Relaxed structures from a DFT study of S at the coincidence interface of Mo(110) with Ti(0001)

They can include metastable forms and reference structures, such as a clean host or a free molecule. Learned potentials proposed many of the starting structures, and made any amorphous part.

A periodic cell (Mo90STi56), relaxed in r2SCAN with the first 29 atoms held:
147
Lattice="0 7.7175 0 -13.6428 0 0 -0.4604 0.2847 22.5876" pbc="T T T"
Ti -8.291 3.054 19.287
Ti -9.329 5.986 19.28
Ti -10.351 1.197 19.369
Ti -13.25 1.734 19.386
Ti -2.464 1.994 19.376
Ti -5.329 2.305 19.384
Ti -11.328 4.028 19.397
Ti -0.557 4.403 19.378
Ti -3.414 4.654 19.372
Ti -6.286 5.035 19.383
Ti -12.299 6.763 19.404
Ti -1.513 7.059 19.379
Ti -4.371 7.33 19.373
Ti -7.268 7.846 19.357
Mo -0.627 0.633 21.62
Mo -8.83 0.688 21.631
Mo -3.367 0.73 21.611
Mo -9.736 3.237 21.642
Mo -1.538 3.235 21.611
Mo -4.283 3.332 21.618
Mo -13.357 5.752 21.632
Mo -2.453 5.841 21.608
Mo -7.922 5.859 21.638
Mo -5.194 5.923 21.632
Mo -11.559 0.61 21.684
Mo -6.092 0.772 21.662
Mo -12.452 3.169 21.651
Mo -7.003 3.317 21.664
Mo -10.648 5.784 21.671
Mo -4.725 1.703 1.25
Mo -1.997 1.687 1.231
Mo -0.178 4.244 1.238
Mo -2.906 4.267 1.232
Mo -3.814 6.844 1.238
Mo -1.088 6.823 1.234
Mo -12.913 1.67 1.25
Mo -10.168 1.659 1.283
Mo -7.457 1.701 1.292
Mo -11.084 4.231 1.267
Mo -8.361 4.258 1.3
Mo -5.638 4.282 1.256
Mo -12.002 6.81 1.262
Mo -9.263 6.813 1.298
Mo -6.549 6.853 1.274
Mo -11.1 0.391 3.481
Mo -8.355 0.394 3.487
Mo -5.617 0.397 3.482
Mo -2.899 0.399 3.477
Mo -0.185 0.388 3.475
Mo -12.008 2.959 3.479
Mo -9.273 2.969 3.487
Mo -6.526 2.967 3.486
Mo -3.805 2.973 3.475
Mo -1.091 2.963 3.474
Mo -12.918 5.53 3.477
Mo -10.187 5.539 3.485
Mo -7.438 5.538 3.486
Mo -4.709 5.545 3.479
Mo -1.995 5.54 3.474
Mo -12.919 1.668 5.712
Mo -10.186 1.67 5.703
Mo -7.437 1.675 5.703
Mo -4.71 1.68 5.719
Mo -1.993 1.672 5.724
Mo -11.104 4.246 5.702
Mo -2.897 4.247 5.725
Mo -0.185 4.242 5.714
Mo -8.353 4.252 5.7
Mo -5.617 4.253 5.713
Mo -12.011 6.814 5.707
Mo -9.27 6.821 5.697
Mo -6.527 6.827 5.711
Mo -3.804 6.825 5.723
Mo -1.089 6.815 5.722
Mo -11.098 0.36 7.906
Mo -8.36 0.394 7.907
Mo -12.006 2.93 7.919
Mo -9.266 2.958 7.87
Mo -6.53 2.98 7.922
Mo -12.905 5.496 7.946
Mo -10.176 5.525 7.9
Mo -7.433 5.566 7.892
Mo -5.632 0.415 7.955
Mo -2.899 0.388 7.965
Mo -0.17 0.361 7.958
Mo -1.076 2.935 7.965
Mo -3.809 2.967 7.961
Mo -4.715 5.548 7.955
Mo -1.989 5.519 7.962
Mo -10.183 1.617 10.085
Mo -7.465 1.73 10.111
Mo -11.088 4.164 10.089
Mo -8.347 4.291 10.063
Mo -11.996 6.716 10.134
Mo -9.271 6.801 10.125
Mo -6.56 6.894 10.138
Mo -12.873 1.582 10.19
Mo -1.982 1.647 10.177
Mo -4.732 1.724 10.162
Mo -13.807 4.165 10.158
Mo -2.901 4.236 10.174
Mo -5.638 4.318 10.15
Mo -3.82 6.846 10.163
Mo -1.084 6.762 10.169
S -9.131 2.978 11.979
Ti -2.929 0.376 12.408
Ti -5.738 0.598 12.4
Ti -0.98 2.835 12.428
Ti -3.848 3.018 12.425
Ti -6.687 3.248 12.38
Ti -10.044 5.137 12.363
Ti -12.818 5.217 12.408
Ti -1.972 5.451 12.41
Ti -4.775 5.651 12.408
Ti -7.497 5.993 12.446
Ti -11.135 7.616 12.379
Ti -13.812 7.869 12.42
Ti -8.628 0.724 12.457
Ti -11.542 2.589 12.511
Ti -8.62 3.3 14.47
Ti -13.201 1.653 14.719
Ti -2.457 1.991 14.728
Ti -5.371 2.399 14.72
Ti -3.426 4.702 14.743
Ti -6.35 5.13 14.731
Ti -4.41 7.41 14.737
Ti -7.232 0.294 14.766
Ti -11.368 4.002 14.81
Ti -0.563 4.353 14.765
Ti -9.327 6.149 14.844
Ti -12.301 6.641 14.755
Ti -1.533 7.024 14.755
Ti -10.387 1.112 14.88
Ti -8.615 1.301 17.047
Ti -3.854 3.075 17.046
Ti -6.767 3.459 16.977
Ti -9.648 4.09 17.02
Ti -4.805 5.751 17.046
Ti -2.892 0.371 17.058
Ti -5.719 0.766 17.086
Ti -11.743 2.176 17.108
Ti -0.963 2.672 17.059
Ti -12.677 4.956 17.112
Ti -1.94 5.389 17.066
Ti -7.618 6.253 17.054
Ti -10.758 7.023 17.093
Ti -13.632 7.689 17.067

A periodic cell (Mo90STi56), relaxed in r2SCAN with the first 29 atoms held:
147
Lattice="0 7.7175 0 -13.6428 0 0 -0.4604 0.2847 22.5876" pbc="T T T"
Ti -8.291 3.054 19.287
Ti -9.329 5.986 19.28
Ti -10.351 1.197 19.369
Ti -13.25 1.734 19.386
Ti -2.464 1.994 19.376
Ti -5.329 2.305 19.384
Ti -11.328 4.028 19.397
Ti -0.557 4.403 19.378
Ti -3.414 4.654 19.372
Ti -6.286 5.035 19.383
Ti -12.299 6.763 19.404
Ti -1.513 7.059 19.379
Ti -4.371 7.33 19.373
Ti -7.268 7.846 19.357
Mo -0.627 0.633 21.62
Mo -8.83 0.688 21.631
Mo -3.367 0.73 21.611
Mo -9.736 3.237 21.642
Mo -1.538 3.235 21.611
Mo -4.283 3.332 21.618
Mo -13.357 5.752 21.632
Mo -2.453 5.841 21.608
Mo -7.922 5.859 21.638
Mo -5.194 5.923 21.632
Mo -11.559 0.61 21.684
Mo -6.092 0.772 21.662
Mo -12.452 3.169 21.651
Mo -7.003 3.317 21.664
Mo -10.648 5.784 21.671
Mo -12.914 1.681 1.249
Mo -4.726 1.715 1.249
Mo -1.999 1.698 1.231
Mo -2.909 4.278 1.231
Mo -0.18 4.255 1.237
Mo -1.09 6.834 1.233
Mo -3.816 6.855 1.24
Mo -10.169 1.671 1.282
Mo -7.457 1.713 1.294
Mo -11.083 4.242 1.267
Mo -8.36 4.271 1.3
Mo -5.64 4.293 1.259
Mo -12.002 6.82 1.26
Mo -9.262 6.826 1.298
Mo -6.549 6.866 1.275
Mo -11.099 0.412 3.48
Mo -8.355 0.416 3.486
Mo -5.619 0.417 3.485
Mo -2.905 0.418 3.476
Mo -0.189 0.409 3.473
Mo -12.011 2.981 3.473
Mo -9.273 2.991 3.487
Mo -6.527 2.988 3.488
Mo -3.81 2.994 3.48
Mo -1.097 2.984 3.471
Mo -12.921 5.55 3.474
Mo -10.189 5.561 3.485
Mo -7.44 5.56 3.49
Mo -4.715 5.564 3.479
Mo -2.001 5.559 3.472
Mo -12.926 1.701 5.702
Mo -10.186 1.707 5.697
Mo -7.441 1.713 5.71
Mo -4.716 1.712 5.726
Mo -2 1.702 5.722
Mo -11.102 4.274 5.7
Mo -8.352 4.279 5.701
Mo -5.624 4.285 5.722
Mo -2.905 4.277 5.724
Mo -0.189 4.272 5.709
Mo -1.098 6.846 5.714
Mo -12.019 6.851 5.697
Mo -9.269 6.855 5.7
Mo -6.531 6.857 5.714
Mo -3.809 6.851 5.727
Mo -11.094 0.42 7.898
Mo -0.177 0.392 7.946
Mo -8.35 0.462 7.889
Mo -12.014 2.973 7.904
Mo -9.277 3.006 7.903
Mo -12.922 5.543 7.919
Mo -10.184 5.571 7.867
Mo -7.447 5.594 7.922
Mo -5.631 0.445 7.955
Mo -2.903 0.415 7.963
Mo -6.548 3.03 7.954
Mo -3.815 3.001 7.965
Mo -1.086 2.974 7.957
Mo -1.991 5.549 7.965
Mo -4.724 5.581 7.962
Mo -12.913 1.626 10.133
Mo -10.187 1.71 10.121
Mo -7.476 1.806 10.137
Mo -11.096 4.241 10.083
Mo -8.38 4.356 10.108
Mo -11.999 6.789 10.092
Mo -9.262 6.919 10.058
Mo -2 1.672 10.169
Mo -4.737 1.755 10.162
Mo -13.791 4.209 10.186
Mo -2.9 4.274 10.177
Mo -5.65 4.352 10.162
Mo -1.079 6.79 10.16
Mo -6.556 6.947 10.15
Mo -3.819 6.864 10.174
S -10.072 5.628 11.981
Ti -2.902 0.383 12.408
Ti -5.705 0.577 12.41
Ti -8.419 0.94 12.439
Ti -12.054 2.546 12.374
Ti -1.09 2.805 12.421
Ti -3.855 3.026 12.407
Ti -6.67 3.253 12.411
Ti -1.912 5.484 12.426
Ti -4.776 5.665 12.423
Ti -7.624 5.908 12.379
Ti -10.964 7.789 12.363
Ti -13.745 7.873 12.403
Ti -9.552 3.387 12.462
Ti -12.489 5.247 12.496
Ti -9.548 6.001 14.488
Ti -5.35 2.38 14.733
Ti -0.496 4.333 14.717
Ti -3.402 4.662 14.734
Ti -6.32 5.101 14.718
Ti -4.37 7.38 14.745
Ti -7.313 7.839 14.749
Ti -10.276 1.153 14.82
Ti -13.235 1.594 14.753
Ti -2.478 1.979 14.754
Ti -8.184 3.008 14.794
Ti -11.356 3.805 14.84
Ti -12.315 6.674 14.794
Ti -1.506 7.031 14.757
Ti -5.749 0.736 17.041
Ti -0.94 2.674 17.047
Ti -9.658 4.116 17.024
Ti -4.797 5.765 17.047
Ti -7.702 6.168 17.008
Ti -10.643 6.93 17.018
Ti -2.887 0.352 17.064
Ti -8.625 1.269 17.077
Ti -11.695 2.079 17.095
Ti -3.839 3.047 17.062
Ti -6.637 3.472 17.084
Ti -12.673 4.905 17.105
Ti -1.907 5.367 17.051
Ti -13.636 7.661 17.098

A periodic cell (Mo90STi56), relaxed in r2SCAN with the first 29 atoms held:
147
Lattice="0 7.7175 0 -13.6428 0 0 -0.4604 0.2847 22.5876" pbc="T T T"
Ti -8.291 3.054 19.287
Ti -9.329 5.986 19.28
Ti -10.351 1.197 19.369
Ti -13.25 1.734 19.386
Ti -2.464 1.994 19.376
Ti -5.329 2.305 19.384
Ti -11.328 4.028 19.397
Ti -0.557 4.403 19.378
Ti -3.414 4.654 19.372
Ti -6.286 5.035 19.383
Ti -12.299 6.763 19.404
Ti -1.513 7.059 19.379
Ti -4.371 7.33 19.373
Ti -7.268 7.846 19.357
Mo -0.627 0.633 21.62
Mo -8.83 0.688 21.631
Mo -3.367 0.73 21.611
Mo -9.736 3.237 21.642
Mo -1.538 3.235 21.611
Mo -4.283 3.332 21.618
Mo -13.357 5.752 21.632
Mo -2.453 5.841 21.608
Mo -7.922 5.859 21.638
Mo -5.194 5.923 21.632
Mo -11.559 0.61 21.684
Mo -6.092 0.772 21.662
Mo -12.452 3.169 21.651
Mo -7.003 3.317 21.664
Mo -10.648 5.784 21.671
Mo -12.916 1.69 1.247
Mo -2.002 1.708 1.229
Mo -2.911 4.288 1.231
Mo -0.181 4.265 1.236
Mo -1.093 6.844 1.232
Mo -3.82 6.864 1.238
Mo -10.168 1.682 1.282
Mo -7.457 1.724 1.296
Mo -4.729 1.724 1.251
Mo -11.084 4.252 1.267
Mo -8.361 4.281 1.302
Mo -5.641 4.304 1.258
Mo -12.001 6.831 1.26
Mo -9.262 6.836 1.298
Mo -6.552 6.876 1.278
Mo -11.102 0.431 3.48
Mo -8.358 0.436 3.491
Mo -5.625 0.434 3.487
Mo -2.912 0.435 3.474
Mo -0.192 0.427 3.47
Mo -12.011 2.999 3.474
Mo -9.274 3.01 3.487
Mo -6.531 3.007 3.492
Mo -3.817 3.012 3.479
Mo -1.102 3.004 3.469
Mo -12.924 5.57 3.469
Mo -10.19 5.581 3.485
Mo -7.442 5.578 3.492
Mo -4.721 5.584 3.484
Mo -2.008 5.578 3.469
Mo -12.935 1.735 5.694
Mo -10.185 1.738 5.701
Mo -7.447 1.739 5.714
Mo -4.724 1.736 5.731
Mo -2.01 1.73 5.714
Mo -11.104 4.308 5.695
Mo -8.358 4.314 5.709
Mo -5.632 4.313 5.73
Mo -2.913 4.303 5.722
Mo -0.197 4.302 5.7
Mo -12.019 6.875 5.696
Mo -9.269 6.879 5.702
Mo -6.54 6.886 5.724
Mo -3.818 6.878 5.726
Mo -1.103 6.873 5.709
Mo -0.196 0.435 7.918
Mo -11.103 0.463 7.866
Mo -8.365 0.485 7.923
Mo -12.013 3.029 7.897
Mo -1.093 3.001 7.948
Mo -9.267 3.07 7.886
Mo -12.932 5.583 7.903
Mo -10.196 5.615 7.901
Mo -2.907 0.442 7.966
Mo -5.641 0.474 7.964
Mo -3.82 3.025 7.965
Mo -6.548 3.056 7.956
Mo -7.466 5.641 7.956
Mo -4.732 5.612 7.968
Mo -2.003 5.584 7.957
Mo -12.912 1.691 10.095
Mo -10.177 1.822 10.055
Mo -13.831 4.248 10.134
Mo -11.104 4.331 10.116
Mo -8.392 4.43 10.137
Mo -12.014 6.86 10.079
Mo -9.296 6.977 10.109
Mo -1.996 1.695 10.162
Mo -7.477 1.85 10.152
Mo -4.738 1.769 10.174
Mo -2.918 4.296 10.17
Mo -5.655 4.378 10.163
Mo -1.068 6.83 10.183
Mo -3.821 6.897 10.178
Mo -6.571 6.972 10.166
S -11.009 0.552 11.984
Ti -2.84 0.413 12.422
Ti -5.7 0.589 12.417
Ti -8.559 0.838 12.39
Ti -11.882 2.713 12.356
Ti -1.029 2.807 12.402
Ti -3.83 3.027 12.408
Ti -6.636 3.208 12.408
Ti -9.337 3.59 12.423
Ti -12.972 5.189 12.378
Ti -2.013 5.452 12.424
Ti -4.788 5.67 12.412
Ti -7.613 5.895 12.436
Ti -13.436 0.184 12.483
Ti -10.481 6.037 12.458
Ti -10.492 0.985 14.513
Ti -5.318 2.349 14.743
Ti -6.314 5.067 14.733
Ti -1.443 7.01 14.709
Ti -4.343 7.348 14.735
Ti -7.237 7.813 14.726
Ti -13.258 1.632 14.79
Ti -2.454 1.986 14.754
Ti -8.27 2.872 14.769
Ti -11.242 3.856 14.777
Ti -0.532 4.274 14.754
Ti -3.427 4.652 14.758
Ti -9.194 5.833 14.849
Ti -12.298 6.498 14.823
Ti -2.858 0.332 17.05
Ti -8.697 1.181 17.017
Ti -11.609 2.027 17.03
Ti -6.679 3.438 17.043
Ti -1.892 5.37 17.04
Ti -10.706 6.967 17.045
Ti -5.732 0.746 17.051
Ti -0.954 2.647 17.08
Ti -3.839 3.031 17.067
Ti -9.657 4.077 17.063
Ti -12.629 4.825 17.091
Ti -4.787 5.739 17.056
Ti -7.587 6.184 17.099
Ti -13.634 7.612 17.088

A periodic cell (Mo90STi56), relaxed in r2SCAN with the first 29 atoms held:
147
Lattice="0 7.7175 0 -13.6428 0 0 -0.4604 0.2847 22.5876" pbc="T T T"
Ti -8.291 3.054 19.287
Ti -9.329 5.986 19.28
Ti -10.351 1.197 19.369
Ti -13.25 1.734 19.386
Ti -2.464 1.994 19.376
Ti -5.329 2.305 19.384
Ti -11.328 4.028 19.397
Ti -0.557 4.403 19.378
Ti -3.414 4.654 19.372
Ti -6.286 5.035 19.383
Ti -12.299 6.763 19.404
Ti -1.513 7.059 19.379
Ti -4.371 7.33 19.373
Ti -7.268 7.846 19.357
Mo -0.627 0.633 21.62
Mo -8.83 0.688 21.631
Mo -3.367 0.73 21.611
Mo -9.736 3.237 21.642
Mo -1.538 3.235 21.611
Mo -4.283 3.332 21.618
Mo -13.357 5.752 21.632
Mo -2.453 5.841 21.608
Mo -7.922 5.859 21.638
Mo -5.194 5.923 21.632
Mo -11.559 0.61 21.684
Mo -6.092 0.772 21.662
Mo -12.452 3.169 21.651
Mo -7.003 3.317 21.664
Mo -10.648 5.784 21.671
Mo -12.922 1.695 1.243
Mo -4.739 1.73 1.244
Mo -2.011 1.713 1.223
Mo -2.921 4.294 1.225
Mo -0.189 4.269 1.231
Mo -1.101 6.848 1.227
Mo -3.829 6.87 1.233
Mo -10.175 1.686 1.278
Mo -7.467 1.73 1.291
Mo -11.089 4.257 1.262
Mo -8.369 4.288 1.298
Mo -5.652 4.31 1.255
Mo -12.009 6.835 1.254
Mo -9.269 6.841 1.296
Mo -6.561 6.883 1.272
Mo -11.117 0.441 3.471
Mo -8.373 0.443 3.486
Mo -5.646 0.446 3.481
Mo -2.932 0.449 3.462
Mo -0.207 0.438 3.455
Mo -12.026 3.01 3.462
Mo -9.29 3.019 3.482
Mo -6.551 3.016 3.486
Mo -3.837 3.024 3.467
Mo -1.117 3.014 3.455
Mo -12.937 5.58 3.458
Mo -10.205 5.591 3.476
Mo -7.46 5.586 3.489
Mo -4.742 5.595 3.473
Mo -2.025 5.591 3.457
Mo -10.204 1.748 5.687
Mo -2.037 1.744 5.69
Mo -12.953 1.752 5.678
Mo -7.474 1.757 5.71
Mo -4.753 1.752 5.717
Mo -11.12 4.32 5.686
Mo -8.383 4.33 5.701
Mo -5.661 4.328 5.721
Mo -2.946 4.32 5.697
Mo -0.224 4.324 5.674
Mo -12.037 6.895 5.68
Mo -9.293 6.897 5.696
Mo -6.567 6.902 5.717
Mo -3.85 6.894 5.707
Mo -1.131 6.892 5.684
Mo -11.131 0.487 7.87
Mo -8.4 0.5 7.926
Mo -2.946 0.465 7.94
Mo -0.222 0.472 7.889
Mo -3.858 3.046 7.947
Mo -1.14 3.041 7.893
Mo -12.045 3.054 7.854
Mo -9.311 3.072 7.908
Mo -12.953 5.622 7.872
Mo -10.224 5.64 7.894
Mo -7.498 5.649 7.946
Mo -2.042 5.614 7.916
Mo -5.677 0.491 7.954
Mo -6.588 3.073 7.951
Mo -4.766 5.627 7.95
Mo -12.963 1.739 10.049
Mo -0.238 4.288 10.038
Mo -2.039 1.708 10.126
Mo -10.224 1.874 10.053
Mo -2.96 4.309 10.144
Mo -11.127 4.404 10.077
Mo -1.119 6.842 10.12
Mo -12.042 6.934 10.073
Mo -9.332 7.052 10.124
Mo -4.781 1.79 10.157
Mo -7.516 1.871 10.15
Mo -5.695 4.392 10.162
Mo -8.433 4.462 10.151
Mo -3.867 6.905 10.152
Mo -6.601 6.991 10.156
Ti -11.393 1.145 12.289
Ti -1.073 2.827 12.275
Ti -12.797 5.166 12.252
Ti -2.919 0.386 12.392
Ti -5.729 0.602 12.401
Ti -8.57 0.847 12.422
Ti -3.864 3.034 12.395
Ti -6.701 3.24 12.409
Ti -9.594 3.532 12.358
Ti -1.955 5.475 12.362
Ti -4.774 5.681 12.4
Ti -7.586 5.877 12.409
Ti -10.339 6.259 12.376
Ti -13.822 7.791 12.355
S -12.553 3.027 13.254
Ti -2.412 1.948 14.715
Ti -5.304 2.34 14.73
Ti -8.233 2.863 14.731
Ti -3.348 4.651 14.723
Ti -12.206 6.552 14.731
Ti -4.339 7.352 14.735
Ti -7.241 7.816 14.735
Ti -10.129 0.806 14.833
Ti -0.49 4.247 14.765
Ti -6.239 5.074 14.751
Ti -9.098 5.645 14.772
Ti -1.454 6.93 14.75
Ti -13.245 1.444 14.878
Ti -11.124 3.812 14.9
Ti -2.835 0.324 17.032
Ti -3.819 3.018 17.045
Ti -6.653 3.433 17.043
Ti -1.899 5.314 17.048
Ti -10.639 6.813 17.017
Ti -5.708 0.721 17.052
Ti -8.59 1.204 17.104
Ti -11.618 1.985 17.056
Ti -0.954 2.6 17.059
Ti -9.554 4.017 17.099
Ti -12.645 4.825 17.068
Ti -4.745 5.727 17.059
Ti -7.593 6.184 17.082
Ti -13.592 7.54 17.09

A periodic cell (Mo89STi56), relaxed in r2SCAN with the first 29 atoms held:
146
Lattice="0 7.7175 0 -13.6428 0 0 -0.4604 0.2847 22.5876" pbc="T T T"
Ti -8.291 3.054 19.287
Ti -9.329 5.986 19.28
Ti -10.351 1.197 19.369
Ti -13.25 1.734 19.386
Ti -2.464 1.994 19.376
Ti -5.329 2.305 19.384
Ti -11.328 4.028 19.397
Ti -0.557 4.403 19.378
Ti -3.414 4.654 19.372
Ti -6.286 5.035 19.383
Ti -12.299 6.763 19.404
Ti -1.513 7.059 19.379
Ti -4.371 7.33 19.373
Ti -7.268 7.846 19.357
Mo -0.627 0.633 21.62
Mo -8.83 0.688 21.631
Mo -3.367 0.73 21.611
Mo -9.736 3.237 21.642
Mo -1.538 3.235 21.611
Mo -4.283 3.332 21.618
Mo -13.357 5.752 21.632
Mo -2.453 5.841 21.608
Mo -7.922 5.859 21.638
Mo -5.194 5.923 21.632
Mo -11.559 0.61 21.684
Mo -6.092 0.772 21.662
Mo -12.452 3.169 21.651
Mo -7.003 3.317 21.664
Mo -10.648 5.784 21.671
Mo -12.917 1.691 1.25
Mo -2.005 1.709 1.233
Mo -2.918 4.289 1.233
Mo -0.183 4.265 1.24
Mo -1.096 6.844 1.232
Mo -3.826 6.867 1.241
Mo -10.171 1.682 1.288
Mo -7.464 1.726 1.301
Mo -4.737 1.726 1.255
Mo -11.084 4.253 1.27
Mo -8.366 4.283 1.309
Mo -5.649 4.304 1.262
Mo -12.003 6.83 1.262
Mo -9.267 6.837 1.303
Mo -6.559 6.878 1.284
Mo -11.108 0.434 3.488
Mo -8.37 0.436 3.502
Mo -5.64 0.44 3.497
Mo -2.923 0.439 3.475
Mo -0.195 0.424 3.472
Mo -12.017 2.999 3.482
Mo -9.284 3.011 3.504
Mo -6.55 3.011 3.507
Mo -3.831 3.016 3.481
Mo -1.109 3.004 3.467
Mo -12.927 5.567 3.474
Mo -10.199 5.58 3.501
Mo -7.454 5.581 3.501
Mo -4.736 5.586 3.488
Mo -2.015 5.579 3.47
Mo -12.946 1.735 5.691
Mo -10.195 1.736 5.723
Mo -4.739 1.742 5.731
Mo -2.022 1.733 5.708
Mo -7.469 1.753 5.733
Mo -11.106 4.302 5.715
Mo -8.384 4.307 5.742
Mo -5.652 4.321 5.739
Mo -2.929 4.307 5.716
Mo -0.199 4.308 5.706
Mo -12.02 6.885 5.71
Mo -9.287 6.874 5.713
Mo -6.565 6.893 5.741
Mo -3.834 6.884 5.723
Mo -1.116 6.878 5.705
Mo -0.204 0.429 7.911
Mo -11.137 0.46 7.888
Mo -8.403 0.488 7.924
Mo -12.029 3.003 7.887
Mo -1.122 3.018 7.925
Mo -12.937 5.582 7.895
Mo -10.223 5.626 7.93
Mo -2.025 5.592 7.945
Mo -5.649 0.492 7.968
Mo -2.923 0.455 7.961
Mo -9.315 3.049 8.001
Mo -3.833 3.036 7.969
Mo -6.569 3.078 7.967
Mo -7.479 5.65 7.964
Mo -4.745 5.626 7.971
Mo -12.961 1.704 10.086
Mo -7.433 1.903 10.146
Mo -13.837 4.265 10.094
Mo -11.127 4.397 10.14
Mo -1.102 6.812 10.138
Mo -12.044 6.895 10.125
Mo -9.328 7.102 10.11
Mo -1.978 1.692 10.159
Mo -4.724 1.793 10.178
Mo -2.912 4.294 10.166
Mo -5.65 4.409 10.177
Mo -8.392 4.564 10.182
Mo -3.831 6.912 10.174
Mo -6.585 7.022 10.159
S -9.79 2.353 10.546
Ti -11.423 1.663 12.222
Ti -2.84 0.369 12.405
Ti -5.715 0.646 12.424
Ti -8.564 0.961 12.366
Ti -0.897 2.704 12.41
Ti -3.772 3.038 12.407
Ti -6.606 3.325 12.448
Ti -12.652 4.768 12.425
Ti -1.892 5.406 12.406
Ti -4.748 5.696 12.413
Ti -7.587 6.012 12.433
Ti -10.463 6.489 12.422
Ti -13.604 7.663 12.405
Ti -9.437 3.81 12.557
Ti -10.264 0.912 14.649
Ti -13.158 1.558 14.686
Ti -2.412 1.969 14.722
Ti -5.28 2.388 14.746
Ti -11.283 3.685 14.687
Ti -3.397 4.675 14.734
Ti -6.307 5.116 14.735
Ti -12.228 6.488 14.678
Ti -1.468 6.995 14.724
Ti -4.351 7.374 14.737
Ti -7.289 7.853 14.736
Ti -8.186 2.873 14.761
Ti -0.537 4.283 14.751
Ti -9.219 5.764 14.77
Ti -2.846 0.337 17.046
Ti -5.726 0.745 17.045
Ti -11.635 2.049 17.039
Ti -0.906 2.605 17.047
Ti -1.887 5.35 17.05
Ti -10.686 6.953 17.047
Ti -13.574 7.591 17.048
Ti -8.638 1.217 17.074
Ti -3.791 3.034 17.055
Ti -6.649 3.46 17.06
Ti -9.662 4.055 17.052
Ti -12.579 4.842 17.065
Ti -4.768 5.736 17.053
Ti -7.609 6.188 17.08

A slab (Mo90STi56, net moment 13.7 μB), relaxed in r2SCAN with the first 29 atoms held:
147
Lattice="0 7.7175 0 -13.6428 0 0 0 0 33.23" pbc="T T F"
Ti -8.291 3.054 13.339
Ti -9.329 5.986 13.331
Ti -7.268 0.128 13.408
Ti -10.351 1.197 13.42
Ti -13.25 1.734 13.438
Ti -2.464 1.994 13.427
Ti -5.329 2.305 13.435
Ti -11.328 4.028 13.448
Ti -0.557 4.403 13.429
Ti -3.414 4.654 13.423
Ti -6.286 5.035 13.434
Ti -1.513 7.059 13.43
Ti -4.371 7.33 13.424
Ti -12.299 6.763 13.455
Mo -11.559 0.61 15.735
Mo -0.627 0.633 15.671
Mo -8.83 0.688 15.682
Mo -3.367 0.73 15.662
Mo -6.092 0.772 15.713
Mo -12.452 3.169 15.702
Mo -9.736 3.237 15.693
Mo -1.538 3.235 15.662
Mo -7.003 3.317 15.715
Mo -4.283 3.332 15.669
Mo -13.357 5.752 15.683
Mo -10.648 5.784 15.722
Mo -2.453 5.841 15.659
Mo -7.922 5.859 15.689
Mo -5.194 5.923 15.683
S -4.209 1.413 4.783
Ti -2.818 0.342 6.429
Ti -3.807 3.129 6.43
Ti -5.808 0.863 6.466
Ti -6.772 3.646 6.545
Ti -12.577 4.788 6.544
Ti -1.856 5.322 6.541
Ti -4.798 5.824 6.545
Ti -8.699 1.44 6.574
Ti -11.6 2.017 6.565
Ti -0.844 2.589 6.563
Ti -9.659 4.21 6.59
Ti -7.733 6.391 6.551
Ti -10.631 6.974 6.581
Ti -13.55 7.544 6.559
Ti -7.35 0.356 8.731
Ti -13.209 1.519 8.748
Ti -2.503 2.036 8.674
Ti -5.384 2.562 8.67
Ti -11.287 3.733 8.748
Ti -0.538 4.288 8.733
Ti -3.456 4.761 8.708
Ti -6.392 5.321 8.716
Ti -12.249 6.482 8.744
Ti -1.538 7.031 8.707
Ti -4.414 7.542 8.678
Ti -10.298 0.972 8.768
Ti -8.328 3.119 8.757
Ti -9.31 5.918 8.769
Ti -2.87 0.368 11.088
Ti -5.745 0.807 11.085
Ti -0.948 2.639 11.116
Ti -3.835 3.067 11.088
Ti -6.674 3.53 11.101
Ti -9.684 4.141 11.147
Ti -1.907 5.371 11.113
Ti -4.791 5.796 11.103
Ti -7.639 6.266 11.132
Ti -13.611 7.614 11.137
Ti -8.655 1.305 11.157
Ti -11.661 2.095 11.161
Ti -12.621 4.868 11.155
Ti -10.702 7 11.155
Mo -10.629 1.949 17.925
Mo -13.37 1.958 17.889
Mo -7.923 1.991 17.934
Mo -5.19 1.994 17.886
Mo -2.457 1.977 17.867
Mo -11.542 4.519 17.91
Mo -8.825 4.548 17.943
Mo -0.636 4.533 17.875
Mo -6.104 4.572 17.895
Mo -3.369 4.557 17.867
Mo -12.459 7.097 17.902
Mo -9.724 7.104 17.941
Mo -7.016 7.144 17.914
Mo -4.278 7.134 17.875
Mo -1.547 7.112 17.869
Mo -11.558 0.684 20.131
Mo -8.821 0.688 20.137
Mo -6.088 0.692 20.123
Mo -3.365 0.693 20.108
Mo -0.643 0.682 20.112
Mo -12.466 3.253 20.123
Mo -9.736 3.262 20.139
Mo -6.996 3.261 20.131
Mo -4.273 3.269 20.111
Mo -1.551 3.259 20.108
Mo -13.375 5.824 20.117
Mo -10.649 5.833 20.136
Mo -7.907 5.831 20.136
Mo -5.181 5.84 20.115
Mo -2.458 5.835 20.106
Mo -2.457 1.975 22.345
Mo -3.365 4.547 22.345
Mo -0.642 4.547 22.347
Mo -4.273 7.12 22.347
Mo -1.55 7.12 22.346
Mo -13.376 1.975 22.35
Mo -10.644 1.973 22.361
Mo -7.912 1.975 22.36
Mo -5.182 1.975 22.352
Mo -11.555 4.546 22.36
Mo -8.823 4.547 22.36
Mo -6.092 4.548 22.356
Mo -12.466 7.119 22.355
Mo -9.733 7.119 22.361
Mo -7.002 7.12 22.359
Mo -11.557 0.689 24.595
Mo -8.823 0.688 24.599
Mo -6.09 0.688 24.594
Mo -3.365 0.688 24.588
Mo -0.641 0.688 24.589
Mo -12.466 3.262 24.593
Mo -9.734 3.261 24.598
Mo -7.001 3.261 24.596
Mo -4.273 3.261 24.59
Mo -1.549 3.261 24.587
Mo -13.375 5.834 24.591
Mo -10.646 5.834 24.597
Mo -7.912 5.833 24.598
Mo -5.182 5.833 24.592
Mo -2.457 5.834 24.587
Mo -13.375 1.978 26.719
Mo -10.646 1.978 26.72
Mo -7.912 1.972 26.719
Mo -5.182 1.971 26.718
Mo -2.457 1.974 26.718
Mo -8.823 4.547 26.719
Mo -6.091 4.544 26.719
Mo -3.364 4.545 26.718
Mo -11.556 4.55 26.72
Mo -0.641 4.55 26.718
Mo -12.466 7.123 26.719
Mo -9.735 7.121 26.719
Mo -7.001 7.116 26.72
Mo -4.272 7.117 26.718
Mo -1.549 7.121 26.718
